Relaxed structures from a DFT study of the reaction Si2H6* → 2 SiH3* on Ru(10-15) precovered with 8.9 O per nm²

They can include metastable forms and reference structures, such as a clean host or a free molecule. Learned potentials proposed many of the starting structures, and made any amorphous part.

A slab (O12Ru80), relaxed in rev-vdW-DF2 with the first 40 atoms held:
92
Lattice="12.5651 0 0 -1.1695 10.7792 0 0 0 25" pbc="T T F"
Ru 6.883 0.747 6
Ru 6.591 3.442 6
Ru 6.299 6.136 6
Ru 6.006 8.831 6
Ru 0.308 0.034 6.134
Ru 0.016 2.728 6.134
Ru -0.276 5.423 6.134
Ru -0.569 8.118 6.134
Ru 4.544 1.856 6.803
Ru 4.252 4.551 6.803
Ru 3.96 7.246 6.803
Ru 3.667 9.941 6.803
Ru 10.535 1.143 6.937
Ru 10.242 3.838 6.937
Ru 9.95 6.533 6.937
Ru 9.657 9.227 6.937
Ru 2.498 0.271 7.607
Ru 2.205 2.966 7.607
Ru 1.913 5.661 7.607
Ru 1.621 8.355 7.607
Ru 8.196 2.252 7.741
Ru 7.903 4.947 7.741
Ru 7.611 7.642 7.741
Ru 7.318 10.337 7.741
Ru 0.159 1.381 8.411
Ru -0.134 4.075 8.411
Ru -0.426 6.77 8.411
Ru -0.718 9.465 8.411
Ru 6.149 0.667 8.544
Ru 5.857 3.362 8.544
Ru 5.564 6.057 8.544
Ru 5.272 8.752 8.544
Ru 10.385 2.49 9.214
Ru 10.092 5.185 9.214
Ru 9.8 7.88 9.214
Ru 9.508 10.574 9.214
Ru 3.81 1.777 9.348
Ru 3.518 4.471 9.348
Ru 3.225 7.166 9.348
Ru 2.933 9.861 9.348
Ru 8.323 0.911 9.991
Ru 8.044 3.606 10.004
Ru 7.758 6.278 9.996
Ru 7.495 8.993 10.042
Ru 1.761 0.198 10.1
Ru 1.497 2.874 10.149
Ru 1.193 5.595 10.141
Ru 0.901 8.264 10.122
Ru 5.972 2.003 10.828
Ru 5.688 4.723 10.829
Ru 5.402 7.402 10.798
Ru 5.106 10.109 10.818
Ru 11.972 1.313 10.934
Ru 11.686 4 10.929
Ru 11.4 6.686 10.92
Ru 11.075 9.372 10.936
Ru 3.981 0.431 11.633
Ru 3.649 3.138 11.612
Ru 3.33 5.818 11.62
Ru 3.076 8.476 11.603
Ru 9.089 7.843 11.748
Ru 9.689 2.422 11.835
Ru 9.419 5.093 11.83
Ru 8.769 10.441 11.759
Ru 0.7 9.578 12.33
Ru 1.605 1.544 12.424
Ru 1.382 4.226 12.36
Ru 1.095 6.992 12.37
Ru 7.526 0.782 12.514
Ru 7.215 3.531 12.507
Ru 6.982 6.208 12.541
Ru 6.701 8.954 12.508
Ru 11.318 8.132 13.14
O 9.379 0.922 13.215
Ru 11.934 2.713 13.163
Ru 11.706 5.328 13.166
O 8.877 6.479 13.19
Ru 10.966 10.622 13.156
O 2.835 0.23 13.269
O 9.018 3.706 13.269
Ru 5.369 1.972 13.376
Ru 4.971 4.638 13.366
Ru 4.565 7.302 13.405
Ru 4.423 9.998 13.355
O 6.493 7.597 13.906
O 0.45 1.306 14.094
O 0.439 4.129 14.12
O 0.01 6.93 14.058
O 4.02 8.677 14.647
O 5.386 0.594 14.685
O 5.078 3.274 14.723
O 4.351 5.856 14.672
